Computed values

Compound, Case, Method, Remark, Result
"thermal ALD of Mo on Mo(110) from Mo(acac)3, then HCOOH", "doses: 10 Pa for 2 s then 100 Pa for 10 s, with 5 s purges, acac: acetylacetonate", a mean-field microkinetic model on RPBE//rev-vdW-DF2 (worse than guessing on published processes), "this model missed its lab check; the precursor already loosens a ligand as it lands; the model has no sink for the precursor's carbon, so any that stays limits growth; saturation is unsure, as dense layers rebuild the surface; no growth of Mo, with solid Mo4O11 favoured; that may be false, as this functional puts deposition too far uphill", "net GPC (Mo, 100 °C) 0.00 atoms/nm²; net GPC (Mo, 200 °C) 0.00 atoms/nm²"
thermal atomic layer deposition of MoSi2 from MoI4 followed by SiH3N(CH3)2 on the Si-terminated (112) surface of tetragonal MoSi2, "doses: 10 Pa for 2 s then 100 Pa for 10 s, with 5 s purges", a mean-field microkinetic model on RPBE//rev-vdW-DF2 (worse than guessing on published processes), "this model missed its lab check; growth from the precursor alone may be false; some by-products' volatility is assumed; saturation is unsure, as dense layers rebuild the surface; unlimited, CVD-like growth from an endless supply of gas, off the film's composition; not yet steady", "net GPC (Mo, 300 °C) 0.33 atoms/nm²; net GPC (Si, 300 °C) 0.040 atoms/nm²"
MoCl5/Si3H8 thermal ALD of Mo3Si (MoCl5 dosed first) on Si-terminated Mo3Si(110), "doses: 10 Pa for 2 s then 100 Pa for 10 s, with 5 s purges", a mean-field microkinetic model on rev-vdW-DF2 (worse than guessing on published processes), "this model missed its lab check; some by-products' volatility is assumed; by-products leave only because the model's crowding weakens their binding; self-limited growth, off the film's composition; the amount may depend on the film's assumed reach", "net GPC (Mo, 300 °C) 2.1 atoms/nm²; net GPC (Si, 300 °C) 4.3 atoms/nm²"